Computed values

[LDA] Pt2AuIn in I4/mmm: electronic DOS in a window of about ±0.4 eV centered on the Fermi energy = 0.303 states/eV per atom
[MS-B86bl] CdHgS2 in P4/nmm, superlattice with 2/2 periodicity: electronic DOS in a window of about ±0.4 eV centered on the Fermi energy = 0.304 states/eV per atom
[SCAN+rVV10] Al4NiPt in P4/mmm, superlattice with 1/1 periodicity: electronic DOS in a window of about ±0.4 eV centered on the Fermi energy = 0.398 states/eV per atom
[PBEsol] N2TiV in R-3m, superlattice with 2/2 periodicity: electronic DOS in a window of about ±0.4 eV centered on the Fermi energy = 0.604 states/eV per atom
[vdW-DF-cx] Co2SiTi in Fm-3m: electronic DOS in a window of about ±0.4 eV centered on the Fermi energy = 0.608 states/eV per atom, spin polarization ratio near the Fermi energy = -4.90 %, maximum site-projected spin moment = 0.936 μB
[HSE03] Al2NiPtZr8 in P422: electronic DOS in a window of about ±0.4 eV centered on the Fermi energy = 1.059 states/eV per atom
[MGGAC] Ba2PtCuBi2 in P-6m2: electronic DOS in a window of about ±0.4 eV centered on the Fermi energy = 0.376 states/eV per atom
[PBEsol] HfRh2AsP in P3m1, 1 + 1 superlattice: electronic DOS in a window of about ±0.4 eV centered on the Fermi energy = 0.513 states/eV per atom
[PBEsol+D3(BJ)] Ag2AuSn in P3m1: electronic DOS in a window of about ±0.4 eV centered on the Fermi energy = 0.322 states/eV per atom
[MS2] δ-WN in P-6m2: electronic DOS in a window of about ±0.4 eV centered on the Fermi energy = 0.516 states/eV per atom
[r2SCAN] CoCuF4 in Cmmm, 1 + 1 superlattice: electronic DOS in a window of about ±0.4 eV centered on the Fermi energy = 0.295 states/eV per atom, spin polarization ratio near the Fermi energy = -99.95 %, maximum site-projected spin moment = 2.824 μB
[optB88-vdW] Pd2In3 in P-3m1: electronic DOS in a window of about ±0.4 eV centered on the Fermi energy = 0.296 states/eV per atom
[r2SCAN] BTi in Cmcm: electronic DOS in a window of about ±0.4 eV centered on the Fermi energy = 0.516 states/eV per atom
[AM05] Heusler AlFe2Ti: electronic DOS in a window of about ±0.4 eV centered on the Fermi energy = 0.931 states/eV per atom, spin polarization ratio near the Fermi energy = -51.17 %, maximum site-projected spin moment = 0.584 μB
[HSE06] LuY in P-3m1, superlattice with 4/4 periodicity: electronic DOS in a window of about ±0.4 eV centered on the Fermi energy = 1.393 states/eV per atom
[MS2] PtAuAg2 in R-3m, 1 + 1 superlattice: electronic DOS in a window of about ±0.4 eV centered on the Fermi energy = 0.327 states/eV per atom